Compound, System, Method, Remark, Isotropic ¹¹B hyperfine coupling a [MHz], Axial ¹¹B hyperfine coupling b (A∥ = a + 2b) [MHz]
c-BN, "Ni_B defect, charge +1, spin 1, about Cs symmetry, nucleus: B with 4 N at 1.53 to 1.57 Å, 2.61 Å from the atom with the most spin, mean of 2 alike", r2SCAN on HSE06 geometries, in a test radical the isotropic part was over 25% off the all-electron value, -3.21, 1.33